Relaxed structures from a DFT study of these cases:
- a Se vacancy with added N near the interface of amorphous Al2O3 on monolayer WSe2
- a Se vacancy near the interface of amorphous Al2O3 on monolayer WSe2

They can include metastable forms and reference structures, such as a clean host or a free molecule. Learned potentials proposed many of the starting structures, and made any amorphous part.

A periodic cell (Al64H8NO100Se31W16, charge -1), relaxed in r2SCAN+rVV10:
220
Lattice="13.1978 0 0 0 11.4296 0 0 0 19.3007" pbc="T T T"
Se 10.805 0.685 1.396
Se 0.902 0.669 1.632
Se 4.209 0.678 1.61
Se 7.529 0.673 1.617
Se 2.552 3.528 1.626
Se 5.87 3.519 1.632
Se 4.212 6.357 1.608
Se 7.536 6.367 1.619
Se 2.548 9.239 1.6
Se 5.858 9.239 1.591
Se 9.164 9.262 1.605
Se 12.46 9.272 1.622
Se 9.171 3.537 1.673
Se 12.418 3.575 1.718
Se 0.891 6.383 1.658
Se 10.825 6.412 1.7
W 4.205 8.275 3.25
W 9.287 11.219 3.233
W 12.328 11.231 3.24
W 10.795 2.422 3.279
W 0.913 2.582 3.305
W 4.205 2.576 3.293
W 7.519 2.57 3.306
W 2.566 5.425 3.297
W 5.875 5.43 3.289
W 9.172 5.444 3.329
W 0.913 8.311 3.291
W 7.506 8.29 3.26
W 10.809 8.329 3.298
W 2.568 11.138 3.273
W 5.861 11.142 3.267
W 12.448 5.461 3.362
N 10.8 0.66 4.253
Se 7.578 0.639 4.931
Se 0.852 0.657 4.914
Se 4.223 6.383 4.942
Se 2.581 9.238 4.934
Se 5.841 9.231 4.905
Se 9.156 9.307 4.916
Se 12.435 9.34 4.944
Se 4.216 0.663 4.951
Se 2.558 3.522 4.974
Se 5.862 3.523 4.963
Se 9.198 3.47 4.98
Se 12.413 3.464 4.977
Se 0.928 6.403 4.974
Se 7.513 6.404 4.961
Se 10.799 6.438 4.997
H 1.337 7.473 7.021
H 1.676 11.104 7.024
H 9.485 6.291 7.4
O 12.289 0.656 7.655
H 7.418 8.621 7.704
O 6.926 9.454 7.809
O 9.662 10.371 7.765
O 1.441 10.579 7.803
O 1.343 2.324 7.906
O 9.395 5.502 7.939
O 1.26 7.66 7.975
Al 10.586 0.493 8.079
O 6.804 6.199 8.138
O 4.159 7.571 8.101
O 9.058 1.228 8.22
O 6.581 0.573 8.331
O 7.002 3.471 8.319
O 12.073 9.03 8.347
O 4.221 2.001 8.391
Al 12.913 2.24 8.429
O 11.572 3.276 8.368
O 11.982 6.048 8.362
Al 7.986 10.981 8.35
O 4.323 4.801 8.523
Al 5.27 8.997 8.469
O 4.185 10.372 8.597
Al 12.959 10.621 8.552
Al 5.307 3.364 8.684
Al 12.806 7.449 8.719
Al 10.847 4.794 8.833
Al 7.878 5.034 8.809
Al 5.296 6.37 8.879
Al 5.005 0.488 8.975
Al 2.665 7.387 9.024
Al 10.509 9.518 9.042
Al 2.547 2.076 9.062
Al 8.176 2.401 9.101
Al 2.399 10.345 9.344
O 9.238 3.77 9.537
O 11.306 11.099 9.642
O 5.869 8.082 9.813
O 2.253 5.91 9.868
O 9.695 8.275 9.872
O 2.644 0.541 10.004
O 0.667 10.15 10.008
O 8.298 10.554 10.096
O 13.098 1.791 10.211
Al 3.544 4.668 10.193
O 2.821 8.733 10.191
O 2.409 3.244 10.423
O 5.212 3.445 10.52
O 0.055 7.487 10.469
O 4.856 5.981 10.643
O 5.039 0.683 10.721
O 7.671 1.81 10.656
O 7.527 5.09 10.662
O 10.565 5.562 10.655
Al 11.896 0.774 11.131
Al 0.938 6.032 11.114
Al 8.446 9.021 11.101
Al 9.154 4.486 11.239
O 13.185 4.51 11.25
Al 10.616 7.311 11.276
Al 8.489 0.342 11.442
Al 13.116 9.268 11.363
Al 0.835 2.851 11.483
Al 5.674 7.704 11.485
Al 3.457 0.657 11.649
O 10.178 0.976 11.646
Al 6.075 1.865 11.554
Al 5.957 4.8 11.584
O 11.389 8.91 11.701
O 9 7.513 11.966
Al 2.924 8.728 11.981
O 6.818 8.979 12.012
O 10.372 3.523 12.152
Al 11.653 4.777 12.165
O 12.575 10.886 12.229
O 3.548 10.406 12.389
O 1.814 1.042 12.539
O 1.931 6.258 12.493
O 1.246 8.92 12.536
O 9 10.139 12.476
O 6.993 0.478 12.561
O 12.496 1.897 12.636
O 6.537 3.346 12.645
O 6.365 6.408 12.64
O 4.303 7.841 12.619
O 11.593 6.528 12.651
O 4.251 1.936 12.787
O 1.726 3.502 13.047
O 4.438 4.819 13.015
O 8.675 5.16 13.123
Al 10.756 10.045 13.066
Al 10.525 1.971 13.207
Al 8.028 6.796 13.152
Al 0.259 0.548 13.464
Al 7.294 9.709 13.591
Al 2.561 5.154 13.706
O 8.669 2.251 13.754
O 12.156 4.343 13.821
Al 4.92 6.526 13.796
Al 2.678 2.006 13.881
Al 5.139 3.266 13.908
Al 7.905 3.824 13.923
O 10.744 0.125 14.041
Al 7.46 1.047 14.149
Al 3.889 10.425 14.122
Al 11.74 7.115 14.287
O 7.826 8.087 14.34
Al 1.12 9.012 14.278
Al 0.417 3.593 14.359
O 10.903 8.736 14.373
O 5.52 10.009 14.611
O 0.436 10.592 14.692
O 0.894 1.911 14.843
O 3.488 6.246 14.825
O 2.821 9.149 14.835
O 7.872 10.907 14.785
O 3.283 0.507 14.855
O 6.086 1.857 14.926
O 3.604 3.248 14.94
O 6.477 4.361 14.858
O 0.148 7.69 14.935
O 10.922 2.372 14.96
O 1.351 4.938 15.035
Al 11.152 4.108 15.318
O 5.758 7.034 15.431
O 11.024 5.991 15.469
Al 10.593 0.708 15.725
O 9.311 4.219 15.863
Al 7.486 7.696 16.072
Al 10.505 8.997 16.122
O 12.733 3.657 16.238
Al 4.326 6.488 16.335
O 8.88 1.254 16.357
Al 5.71 10.197 16.394
O 12.207 0.584 16.515
O 9.345 7.758 16.525
O 9.878 10.536 16.544
Al 0.146 10.63 16.524
Al 8.182 10.959 16.537
Al 3.169 0.568 16.629
Al 6.547 4.742 16.563
Al 9.556 5.979 16.633
Al 6.029 1.813 16.7
Al 0.268 1.915 16.657
Al 3.553 3.522 16.7
Al 0.824 4.853 16.711
Al 2.973 9.013 16.659
O 7.677 6.039 16.831
Al 0.139 7.855 16.768
O 7.125 9.27 16.817
O 12.098 9.116 16.876
Al 8.911 2.866 16.988
O 4.771 4.846 16.982
O 1.288 9.227 16.99
O 4.017 10.436 16.954
O 6.54 0.2 17.077
O 1.47 0.536 17.055
O 4.28 1.922 17.15
O 7.099 3.156 17.255
O 1.941 3.609 17.312
O 3.693 7.662 17.362
O 0.414 6.333 17.457
O 10.239 2.843 18.118
O 10.268 5.422 18.12
H 11.798 2.34 18.34
O 12.795 2.16 18.392
H 10.398 3.793 18.356
H 10.738 6.025 18.701
H 13.167 2.832 18.983

A periodic cell (Al64H8NO100Se31W16, charge +1), relaxed in HSE06+D3(BJ):
220
Lattice="13.1978 0 0 0 11.4296 0 0 0 19.3007" pbc="T T T"
Se 10.314 0.654 1.389
Se 3.716 0.664 1.649
Se 7.015 0.659 1.644
Se 2.068 3.515 1.643
Se 5.356 3.512 1.648
Se 7.015 6.349 1.647
Se 3.711 6.356 1.632
Se 2.054 9.221 1.641
Se 5.365 9.229 1.636
Se 8.665 9.216 1.63
Se 11.956 9.218 1.636
Se 0.423 0.644 1.656
Se 8.656 3.505 1.671
Se 11.947 3.526 1.706
Se 0.399 6.35 1.656
Se 10.305 6.346 1.676
W 8.777 11.185 3.235
W 11.85 11.188 3.24
W 10.305 2.414 3.267
W 0.428 2.561 3.306
W 3.708 2.566 3.308
W 7.003 2.557 3.307
W 2.063 5.412 3.3
W 5.359 5.414 3.302
W 8.654 5.403 3.321
W 11.959 5.417 3.334
W 0.399 8.261 3.289
W 3.713 8.261 3.279
W 7.018 8.265 3.282
W 10.309 8.258 3.29
W 2.07 11.132 3.294
W 5.37 11.136 3.294
N 10.311 0.639 4.128
Se 0.37 0.644 4.901
Se 7.074 0.641 4.918
Se 8.682 3.453 4.944
Se 11.934 3.452 4.941
Se 2.063 9.21 4.921
Se 5.362 9.22 4.929
Se 8.681 9.261 4.898
Se 11.931 9.271 4.911
Se 3.719 0.659 4.955
Se 2.066 3.519 4.97
Se 5.358 3.514 4.965
Se 0.416 6.362 4.964
Se 3.71 6.367 4.95
Se 7.005 6.372 4.955
Se 10.304 6.371 4.966
H 1.504 8.233 7.164
H 1.749 11.342 7.226
H 9.593 6.342 7.522
O 12.355 0.672 7.699
H 7.485 8.54 7.789
O 7.014 9.388 7.801
O 9.768 10.334 7.771
O 1.53 10.613 7.816
O 1.456 2.204 7.899
O 9.509 5.498 7.963
O 1.401 7.718 7.974
Al 10.67 0.449 8.14
O 4.283 7.552 8.095
O 9.156 1.205 8.206
O 6.929 6.18 8.153
O 6.666 0.484 8.296
O 7.131 3.443 8.316
O 12.063 6.126 8.323
O 12.211 9.057 8.331
O 4.345 1.982 8.386
O 11.768 3.361 8.356
Al 8.082 10.928 8.378
Al 13.027 2.242 8.462
O 4.455 4.776 8.512
Al 5.363 8.983 8.495
O 4.272 10.353 8.596
Al 13.055 10.653 8.617
Al 5.437 3.341 8.706
Al 12.943 7.477 8.72
Al 10.992 4.838 8.846
Al 7.996 5.011 8.832
Al 5.42 6.355 8.897
Al 5.108 0.46 8.979
Al 2.795 7.39 9.027
Al 10.636 9.488 9.047
Al 2.674 2.058 9.067
Al 8.324 2.399 9.112
Al 2.505 10.336 9.377
O 9.379 3.756 9.545
O 11.412 11.073 9.668
O 2.346 5.904 9.817
O 5.963 8.058 9.827
O 9.838 8.252 9.885
O 2.772 0.533 10.013
O 0.785 10.144 10.035
O 8.441 10.526 10.105
O 0.011 1.779 10.221
Al 3.642 4.671 10.16
O 2.95 8.726 10.204
O 2.518 3.247 10.394
O 5.345 3.412 10.519
O 0.177 7.474 10.467
O 7.793 1.771 10.632
O 4.952 5.943 10.636
O 5.161 0.661 10.72
O 7.651 5.06 10.663
O 10.709 5.556 10.656
Al 1.069 6.023 11.109
Al 8.614 9.01 11.13
Al 12.02 0.777 11.169
Al 9.294 4.491 11.244
O 0.124 4.5 11.257
Al 10.767 7.301 11.291
Al 8.622 0.327 11.445
Al 0.047 9.254 11.384
Al 6.201 1.848 11.531
Al 0.966 2.838 11.495
Al 5.82 7.722 11.506
Al 6.063 4.784 11.573
Al 3.586 0.646 11.656
O 10.302 0.982 11.654
O 11.525 8.904 11.709
O 9.155 7.501 11.982
Al 3.058 8.707 11.995
O 6.98 8.975 12.012
O 10.501 3.524 12.163
Al 11.792 4.764 12.174
O 12.696 10.878 12.248
O 3.667 10.398 12.389
O 7.126 0.472 12.544
O 1.937 1.054 12.527
O 2.108 6.242 12.451
O 1.378 8.904 12.541
O 9.149 10.142 12.485
O 12.628 1.893 12.633
O 6.661 3.32 12.624
O 6.502 6.405 12.618
O 4.451 7.84 12.626
O 11.746 6.517 12.651
O 4.377 1.926 12.78
O 1.87 3.501 13.043
O 4.593 4.806 13.013
O 8.797 5.149 13.106
Al 8.159 6.789 13.148
Al 10.908 10.057 13.069
Al 10.652 1.974 13.223
Al 0.393 0.557 13.464
Al 7.444 9.706 13.596
Al 2.717 5.155 13.69
O 8.798 2.249 13.777
Al 7.999 3.803 13.845
O 12.298 4.328 13.821
Al 5.076 6.506 13.79
Al 2.814 2.01 13.867
Al 5.266 3.252 13.897
O 10.883 0.138 14.042
Al 7.572 1.05 14.123
Al 4.027 10.432 14.113
Al 11.891 7.127 14.276
O 7.965 8.083 14.335
Al 1.261 9.032 14.277
Al 0.568 3.605 14.354
O 11.064 8.747 14.366
O 5.66 10.02 14.594
O 0.577 10.608 14.692
O 3.409 0.512 14.838
O 1.018 1.915 14.832
O 6.634 4.355 14.833
O 3.648 6.239 14.816
O 2.961 9.158 14.822
O 8.004 10.931 14.781
O 6.212 1.86 14.91
O 3.738 3.249 14.932
O 0.297 7.705 14.927
O 11.066 2.374 14.976
O 1.492 4.962 15.009
Al 11.303 4.117 15.315
O 5.935 6.992 15.431
O 11.198 6.005 15.462
Al 10.723 0.706 15.725
O 9.53 4.241 15.944
Al 7.655 7.696 16.073
Al 10.657 9.003 16.105
O 12.907 3.663 16.235
Al 4.489 6.487 16.322
O 9.064 1.261 16.427
Al 5.861 10.218 16.366
O 12.331 0.574 16.534
Al 6.722 4.764 16.527
O 9.502 7.765 16.506
O 10.014 10.531 16.524
Al 0.287 10.631 16.513
Al 8.328 10.977 16.526
Al 3.304 0.587 16.604
Al 0.357 1.9 16.615
Al 3.124 9.023 16.632
Al 6.173 1.832 16.68
Al 3.721 3.552 16.688
Al 0.992 4.886 16.686
Al 9.759 5.995 16.659
Al 0.278 7.87 16.744
O 7.264 9.278 16.803
O 7.866 6.04 16.863
O 12.247 9.134 16.873
O 4.16 10.453 16.932
Al 9.068 2.888 17.016
O 4.951 4.856 16.97
O 1.438 9.232 16.982
O 6.686 0.218 17.065
O 1.601 0.571 17.051
O 4.42 1.935 17.138
O 7.247 3.168 17.235
O 3.839 7.668 17.332
O 2.155 3.755 17.358
O 0.466 6.335 17.448
O 10.621 5.579 18.14
H 11.541 5.862 18.131
O 10.303 2.954 18.257
O 12.929 2.24 18.391
H 11.95 2.466 18.37
H 10.498 3.913 18.392
H 0.188 2.933 18.878

A periodic cell (Al64H8NO100Se31W16, charge -1), relaxed in HSE06+D3(BJ):
220
Lattice="13.1978 0 0 0 11.4296 0 0 0 19.3007" pbc="T T T"
Se 10.588 0.447 1.454
Se 0.682 0.423 1.68
Se 4 0.43 1.677
Se 7.312 0.426 1.691
Se 2.339 3.287 1.678
Se 5.657 3.277 1.693
Se 8.953 3.286 1.723
Se 0.668 6.137 1.701
Se 3.995 6.12 1.673
Se 7.314 6.131 1.685
Se 10.598 6.164 1.729
Se 2.337 8.991 1.669
Se 5.643 8.997 1.67
Se 8.943 9.022 1.674
Se 12.239 9.026 1.676
Se 12.196 3.324 1.767
W 10.579 2.179 3.321
W 0.696 2.339 3.337
W 3.99 2.334 3.337
W 2.338 5.185 3.336
W 5.654 5.186 3.338
W 3.991 8.03 3.312
W 0.691 8.056 3.33
W 7.289 8.05 3.322
W 10.59 8.076 3.337
W 2.348 10.896 3.318
W 5.646 10.895 3.332
W 9.077 10.979 3.288
W 12.11 10.988 3.28
W 7.303 2.329 3.355
W 8.96 5.201 3.363
W 12.227 5.222 3.39
N 10.591 0.421 4.292
Se 0.635 0.418 4.933
Se 3.993 0.426 4.986
Se 7.369 0.401 4.969
Se 8.986 3.236 5.004
Se 12.199 3.228 4.992
Se 2.339 3.285 4.993
Se 5.644 3.281 4.997
Se 3.995 6.134 4.979
Se 0.699 6.152 5.008
Se 7.3 6.152 4.991
Se 10.585 6.191 5.014
Se 2.351 8.992 4.961
Se 5.626 8.985 4.962
Se 8.952 9.064 4.959
Se 12.219 9.089 4.963
H 1.709 11.143 7.033
H 1.449 8.085 7.07
H 9.512 6.344 7.418
H 7.449 8.723 7.627
O 12.323 0.729 7.678
O 6.952 9.535 7.795
O 9.707 10.414 7.758
O 1.482 10.623 7.812
O 1.38 2.36 7.919
O 9.43 5.563 7.963
O 1.32 7.745 7.967
Al 10.625 0.526 8.071
O 4.204 7.625 8.088
O 9.109 1.276 8.208
O 6.847 6.243 8.155
O 7.046 3.52 8.311
O 12.137 9.111 8.349
Al 8.032 11.041 8.348
O 6.636 0.645 8.36
O 4.268 2.055 8.386
Al 12.953 2.311 8.441
O 11.651 3.384 8.388
O 12.001 6.155 8.364
O 4.368 4.851 8.511
Al 5.308 9.051 8.452
O 4.234 10.431 8.595
Al 13.003 10.702 8.579
Al 5.354 3.418 8.675
Al 12.866 7.527 8.702
Al 10.898 4.881 8.835
Al 7.918 5.076 8.817
Al 5.337 6.425 8.875
Al 5.051 0.546 8.975
Al 2.716 7.452 9.015
Al 10.563 9.573 9.036
Al 2.597 2.134 9.058
Al 8.218 2.447 9.085
Al 2.451 10.406 9.349
O 9.278 3.816 9.534
O 11.349 11.154 9.643
O 2.29 5.973 9.837
O 5.896 8.138 9.799
O 9.763 8.333 9.873
O 2.702 0.602 9.998
O 0.723 10.228 10.02
O 8.369 10.606 10.087
O 13.142 1.85 10.216
Al 3.582 4.732 10.166
O 2.878 8.798 10.185
O 2.457 3.309 10.409
O 5.266 3.493 10.505
O 0.119 7.546 10.453
O 7.733 1.86 10.645
O 4.892 6.026 10.628
O 5.087 0.743 10.719
O 7.574 5.134 10.66
O 10.615 5.614 10.654
Al 11.946 0.835 11.133
Al 0.993 6.089 11.101
Al 8.526 9.08 11.097
Al 9.205 4.538 11.227
O 0.043 4.568 11.245
Al 10.678 7.366 11.267
Al 8.55 0.397 11.427
Al 13.174 9.32 11.352
Al 6.138 1.921 11.524
Al 0.888 2.91 11.475
Al 5.734 7.774 11.47
Al 3.509 0.725 11.641
O 10.231 1.037 11.64
Al 5.995 4.852 11.562
O 11.454 8.963 11.692
O 9.067 7.57 11.958
Al 2.985 8.796 11.97
O 6.893 9.036 11.986
O 10.419 3.583 12.15
Al 11.705 4.829 12.154
O 12.617 10.941 12.227
O 3.595 10.474 12.375
O 7.052 0.529 12.535
O 1.861 1.112 12.519
O 2.004 6.298 12.464
O 1.306 8.975 12.519
O 9.067 10.2 12.464
O 12.544 1.952 12.626
O 6.583 3.389 12.619
O 6.416 6.471 12.608
O 11.661 6.582 12.631
O 4.364 7.907 12.597
O 4.291 1.998 12.775
O 1.781 3.561 13.035
O 4.505 4.873 12.993
Al 10.829 10.117 13.043
O 8.714 5.216 13.099
Al 8.075 6.854 13.123
Al 10.579 2.03 13.199
Al 0.313 0.616 13.445
Al 7.365 9.773 13.563
O 8.717 2.31 13.748
Al 2.624 5.208 13.686
O 12.212 4.391 13.804
Al 4.98 6.576 13.765
Al 2.729 2.073 13.859
Al 5.187 3.319 13.882
Al 7.936 3.873 13.865
O 10.798 0.192 14.022
Al 7.502 1.11 14.115
Al 3.944 10.499 14.101
Al 0.476 3.659 14.345
Al 11.803 7.186 14.256
O 7.877 8.149 14.307
O 10.976 8.806 14.344
Al 1.181 9.086 14.256
O 5.575 10.084 14.575
O 0.499 10.662 14.666
O 3.331 0.576 14.828
O 0.943 1.974 14.82
O 6.541 4.416 14.823
O 3.558 6.299 14.797
O 2.881 9.219 14.801
O 7.923 10.981 14.759
O 6.137 1.92 14.896
O 3.657 3.316 14.916
O 0.209 7.763 14.902
O 10.976 2.433 14.951
O 1.405 5.011 15.007
Al 11.211 4.172 15.297
O 11.097 6.059 15.432
O 5.835 7.071 15.4
Al 10.642 0.765 15.702
O 9.403 4.291 15.87
Al 7.56 7.759 16.04
Al 10.569 9.064 16.084
O 12.81 3.713 16.214
Al 4.402 6.546 16.301
Al 5.776 10.273 16.349
O 8.96 1.315 16.369
O 12.256 0.631 16.485
Al 6.63 4.813 16.519
O 9.41 7.824 16.47
O 9.93 10.593 16.506
Al 0.206 10.689 16.49
Al 8.241 11.028 16.507
Al 3.225 0.641 16.597
Al 0.292 1.959 16.614
Al 9.647 6.051 16.614
Al 3.038 9.081 16.617
Al 6.093 1.885 16.667
Al 3.633 3.602 16.675
Al 0.894 4.925 16.685
Al 0.194 7.925 16.726
O 7.765 6.102 16.813
O 12.162 9.189 16.841
O 7.181 9.337 16.776
O 4.859 4.913 16.948
O 1.351 9.287 16.948
O 4.078 10.507 16.909
O 6.601 0.27 17.041
O 1.523 0.611 17.023
Al 8.984 2.937 16.975
O 4.341 1.991 17.116
O 7.167 3.222 17.214
O 2.05 3.76 17.317
O 3.754 7.726 17.306
O 0.397 6.392 17.416
O 10.451 5.581 18.091
O 10.268 2.964 18.151
H 11.316 5.96 18.252
O 12.851 2.218 18.363
H 11.871 2.437 18.358
H 10.439 3.913 18.35
H 0.08 2.792 19.009

A periodic cell (Al64H8NO100Se31W16, net moment 1 μB), relaxed in HSE06+D3(BJ):
220
Lattice="13.1978 0 0 0 11.4296 0 0 0 19.3007" pbc="T T T"
Se 10.368 0.589 1.405
Se 0.472 0.57 1.649
Se 3.771 0.586 1.646
Se 7.076 0.584 1.643
Se 2.118 3.441 1.642
Se 3.768 6.279 1.634
Se 7.077 6.281 1.647
Se 2.112 9.145 1.638
Se 5.42 9.154 1.635
Se 8.719 9.157 1.628
Se 12.012 9.16 1.632
Se 5.419 3.436 1.65
Se 8.718 3.437 1.671
Se 11.989 3.463 1.709
Se 0.447 6.284 1.658
Se 10.362 6.295 1.68
W 8.836 11.119 3.237
W 11.902 11.122 3.237
W 10.357 2.343 3.268
W 0.475 2.487 3.301
W 3.763 2.489 3.305
W 7.068 2.483 3.307
W 2.114 5.34 3.299
W 5.42 5.34 3.301
W 8.72 5.34 3.321
W 12.006 5.356 3.339
W 0.456 8.198 3.289
W 3.77 8.185 3.279
W 7.071 8.199 3.283
W 10.365 8.208 3.29
W 2.123 11.052 3.29
W 5.425 11.057 3.294
N 10.366 0.57 4.183
Se 0.417 0.57 4.901
Se 7.138 0.565 4.923
Se 11.981 3.379 4.945
Se 3.766 6.289 4.947
Se 2.12 9.136 4.922
Se 5.413 9.145 4.93
Se 8.735 9.204 4.907
Se 11.988 9.219 4.918
Se 3.772 0.582 4.953
Se 2.115 3.443 4.962
Se 5.418 3.437 4.96
Se 8.748 3.383 4.951
Se 0.468 6.297 4.965
Se 7.067 6.303 4.954
Se 10.358 6.322 4.967
H 1.498 8.157 7.116
H 1.765 11.221 7.113
H 9.574 6.312 7.451
O 12.355 0.691 7.697
H 7.484 8.609 7.719
O 7.001 9.444 7.795
O 9.757 10.362 7.768
O 1.526 10.607 7.814
O 1.438 2.274 7.912
O 9.491 5.509 7.961
O 1.383 7.719 7.969
Al 10.666 0.475 8.119
O 4.266 7.576 8.092
O 9.149 1.227 8.211
O 6.912 6.2 8.158
O 6.668 0.544 8.328
O 7.11 3.467 8.317
O 12.05 6.132 8.343
O 12.197 9.072 8.336
O 4.327 2.006 8.388
O 11.731 3.361 8.38
Al 8.075 10.967 8.368
Al 13.011 2.266 8.459
O 4.435 4.802 8.515
Al 5.354 9.006 8.474
O 4.27 10.38 8.595
Al 13.049 10.667 8.598
Al 5.417 3.367 8.694
Al 12.927 7.491 8.71
Al 10.966 4.848 8.843
Al 7.979 5.03 8.827
Al 5.402 6.379 8.889
Al 5.098 0.49 8.979
Al 2.778 7.409 9.021
Al 10.623 9.514 9.04
Al 2.656 2.084 9.064
Al 8.293 2.412 9.104
Al 2.498 10.359 9.364
O 9.35 3.773 9.545
O 11.401 11.097 9.661
O 2.34 5.926 9.828
O 5.948 8.088 9.816
O 9.824 8.28 9.882
O 2.758 0.555 10.007
O 0.775 10.174 10.026
O 8.424 10.551 10.1
O 0.001 1.801 10.223
Al 3.635 4.69 10.165
O 2.935 8.749 10.195
O 2.51 3.266 10.404
O 5.327 3.44 10.515
O 0.17 7.498 10.46
O 7.782 1.801 10.641
O 4.945 5.973 10.635
O 5.144 0.688 10.721
O 7.634 5.085 10.664
O 10.684 5.573 10.657
Al 1.053 6.044 11.106
Al 8.594 9.032 11.117
Al 12.005 0.793 11.156
Al 9.272 4.504 11.239
O 0.107 4.522 11.252
Al 10.747 7.321 11.281
Al 8.607 0.349 11.439
Al 0.034 9.275 11.369
Al 6.189 1.871 11.531
Al 0.951 2.862 11.487
Al 5.8 7.735 11.49
O 10.288 0.997 11.65
Al 6.051 4.805 11.57
Al 3.569 0.672 11.65
O 11.513 8.921 11.704
O 9.136 7.523 11.974
Al 3.045 8.738 11.984
O 6.96 8.991 12.003
O 10.483 3.542 12.159
Al 11.771 4.784 12.164
O 12.681 10.897 12.239
O 3.653 10.423 12.384
O 7.11 0.487 12.543
O 1.922 1.071 12.525
O 2.08 6.258 12.457
O 1.365 8.928 12.531
O 9.131 10.159 12.478
O 12.607 1.909 12.633
O 6.645 3.342 12.624
O 6.482 6.425 12.616
O 11.73 6.537 12.641
O 4.431 7.861 12.614
O 4.358 1.949 12.779
O 1.849 3.519 13.041
O 4.572 4.827 13.005
O 8.778 5.17 13.104
Al 8.14 6.809 13.138
Al 10.891 10.075 13.059
Al 10.638 1.99 13.213
Al 0.376 0.575 13.457
Al 7.426 9.726 13.583
Al 2.694 5.17 13.688
O 8.78 2.266 13.764
O 12.278 4.346 13.812
Al 5.052 6.529 13.781
Al 2.795 2.029 13.865
Al 5.25 3.273 13.892
Al 7.989 3.825 13.856
O 10.865 0.153 14.035
Al 7.559 1.067 14.121
Al 4.009 10.453 14.108
Al 11.871 7.146 14.265
O 7.945 8.103 14.324
Al 1.244 9.048 14.267
Al 0.546 3.621 14.351
O 11.043 8.765 14.357
O 5.641 10.038 14.587
O 0.561 10.624 14.682
O 3.394 0.532 14.835
O 1.004 1.933 14.828
O 6.611 4.373 14.83
O 3.627 6.257 14.809
O 2.944 9.176 14.813
O 7.987 10.943 14.773
O 6.197 1.878 14.905
O 3.721 3.27 14.926
O 0.277 7.723 14.915
O 11.044 2.391 14.965
O 1.472 4.976 15.008
Al 11.28 4.133 15.306
O 11.17 6.02 15.443
O 5.91 7.017 15.42
Al 10.706 0.724 15.716
O 9.491 4.254 15.908
Al 7.633 7.714 16.061
Al 10.637 9.022 16.097
O 12.882 3.677 16.223
Al 4.469 6.504 16.315
O 9.036 1.276 16.401
Al 5.842 10.233 16.36
O 12.318 0.593 16.515
Al 6.7 4.777 16.525
O 9.481 7.782 16.492
Al 0.27 10.65 16.504
O 9.996 10.55 16.518
Al 8.309 10.991 16.519
Al 3.288 0.602 16.603
Al 0.349 1.92 16.617
Al 9.731 6.011 16.638
Al 3.105 9.04 16.626
Al 6.157 1.846 16.676
Al 3.701 3.565 16.684
Al 0.966 4.894 16.685
Al 0.26 7.887 16.735
O 7.843 6.058 16.843
O 7.246 9.295 16.793
O 12.229 9.151 16.858
O 4.143 10.467 16.922
O 1.585 0.58 17.039
Al 9.05 2.901 16.998
O 4.929 4.872 16.962
O 1.418 9.249 16.967
O 6.667 0.232 17.055
O 4.404 1.951 17.129
O 7.231 3.183 17.226
O 2.126 3.747 17.337
O 3.818 7.684 17.321
O 0.45 6.351 17.431
O 10.586 5.569 18.106
O 10.307 2.951 18.208
H 11.492 5.886 18.154
O 12.919 2.23 18.379
H 11.941 2.455 18.371
H 10.495 3.905 18.368
H 0.176 2.863 18.945
